LaZnAsN (#186), neutral N(As) center, 32-atom supercell, referenced to the pure elements | r²SCAN | formation energy: 1.77 eV
TiCuAl2 (#1), neutral V(Al) center (next to 9 Al and 3 Cu), 36-atom supercell, referenced to the pure elements | PBEsol | formation energy: 1.43 eV
Ba2LaNbO6 (#87), neutral V(O) center (6-fold site), 40-atom supercell, referenced to the pure elements | SevenNet-l3i5 (machine-learned potential) | formation energy: 5.18 eV
SrCuTiH6 (#216), neutral V(Cu) center, 36-atom supercell, referenced to the pure elements | MACE-MPA-0 (machine-learned potential) | formation energy: 0.54 eV
IrAu2Zn5 (#12), neutral B(i) center, 32-atom supercell, referenced to the pure elements | PBEsol | formation energy: 1.36 eV
KAs4O6Br (#191), neutral Cu(i) center, 36-atom supercell, referenced to the pure elements | r²SCAN | formation energy: 2.64 eV
PdSeO3, neutral V(Se) center in a sheet, 40-atom supercell, referenced to the pure elements | MACE-MPA-0 (machine-learned potential) (remark: doubtful: it relaxed to a cell whose proportions differ from the given one's by over 8%) | formation energy: 3.25 eV
Ba2SrPd4Sn3 (P-4m2), neutral Pd-on-Sn antisite (4-fold site), 30-atom cell, from the pure elements | PBEsol | formation energy: 1.21 eV
Pd6CuIn5 (#12), neutral Cu(In) center (site 3 of 3), 24-atom supercell, referenced to the pure elements | PBEsol (remark: doubtful) | formation energy: 0.61 eV
MgTiPd14 (P4/mmm), neutral Pd vacancy (site 1 of 5), 32-atom cell, from the pure elements | PET-OMAD-S (machine-learned potential) | formation energy: 1.32 eV
LiCaN (#131), neutral V(N) center, 24-atom supercell, referenced to the pure elements | PBEsol | formation energy: 2.97 eV
HfSn2S3Se3, neutral Sn-on-S antisite (next to 3 Sn) in a sheet, 27-atom cell, from the pure elements | PBEsol | formation energy: 1.17 eV
Zr3Pd5 (#123), neutral V(Zr) center (14-fold site), Zr-rich environment, 32 atoms per supercell | MS1 (remark: doubtful: it includes the strain energy of another functional's geometry) | formation energy: 3.45 eV
Mg3Pb5S8 (#38), neutral V(Pb) center (site 2 of 4), 32-atom supercell, referenced to the pure elements | LDA (remark: doubtful: it includes the strain energy of another functional's geometry) | formation energy: 2.17 eV
HfTeH2 (R3m), neutral H vacancy (site 1 of 2), 64-atom cell, from the pure elements | r²SCAN | formation energy: 0.25 eV
SrPb3Te4 (Cmmm), neutral Te vacancy (next to 5 Pb and 1 Sr), 32-atom cell, from the pure elements | WC (remark: doubtful: it includes the strain energy of another functional's geometry) | formation energy: 2.60 eV